Simulation summary

HSE06@PBE predicts that the (010) surface of fergusonite YNbO4 [C2/c] (10.9 Å film) has an ionization energy of 8.31 eV.
DFT-HSE06 predicts that a two-dimensional structure of Sb2Se2Te [R3m] (N = 2 layers) (remark: doubtful) has an ionization energy of 5.79 eV.
DFT-PBE gives the (11-20) surface plane of AsGaInSb [R3m] (8.6 Å thick) a calculated band gap of 0.89 eV.
PBEsol+D3 gives a (110) film of Si2N2O (about 14 Å thick, with Sb for the outermost N) an ionization energy of 4.85 eV.
MACE-MPA-0 (machine-learned potential) predicts that a two-dimensional structure of BiSbSe4Sn [R3m] (1 layer thick) (remark: doubtful: it includes the strain energy of another functional's geometry) has a formation energy of -0.37 eV/atom.
rigid-ion Morse (force field) gives the (100) surface plane of Mg3O5Zn2 [C2/m] (4.3 Å thick) a surface energy of 2.90 J/m2.
HSE03 predicts that Al2GaInN6Sc2 [Amm2] has a calculated band gap of 1.64 eV.
MACE-MPA-0 (machine-learned potential) predicts that AlGa2N2Sb [Cm] has a volume of 18.0 Å³/atom.